First-principles data

crystal & space group & system & method & remark & energy of substitution [eV] \\
\hline
monoclinic Ga$_{2}$AlNP$_{2}$ & Cm & Ga-site In (InGa) (site 1 of 4), site fraction 1/12 & DFT (LDA) & doubtful: it includes the strain energy of another functional's geometry & 0.30 \\
ZnGa2Se4 & P-42m & Bi substituting for Se, 1 in 16 & DFT-r2SCAN & - & 2.27 \\
trigonal Mg$_{3}$Zn$_{5}$S$_{7}$Se & P3m1 & Zn-site Al (AlZn) (site 5 of 5), site fraction 1/15 & DFT-PBEsol & - & 0.97 \\
monoclinic strontium calcium hafnium oxide SrCa$_{3}$Hf$_{4}$O$_{12}$ & Pm & Ca-site Ba (BaCa) (site 2 of 3), site fraction 1/6 & SevenNet-l3i5 (machine-learned potential) & - & 0.69 \\
full-Heusler HfNi2Sn & Fm-3m & Ti substituting for Hf, 1 in 8 & r2SCAN+SOC & - & 0.23 \\
ZrNi2Si2 & P4/nmm & W substituting for Zr, 1 in 8 & MACE-MPA-0 (machine-learned potential) & - & 3.39 \\
orthorhombic yttrium silver zirconium sulfide YAgZrS$_{4}$ & Imma & S-site Bi (BiS) (next to 1 Ag, 2 Y and 1 Zr), site fraction 1/16 & DFT-r2SCAN & - & 4.10 \\
ZrFe3B2 & P6/mmm & Ga substituting for B, 1 in 12 & DFT-HSE06 & doubtful: it includes the strain energy of another functional's geometry & 0.40 \\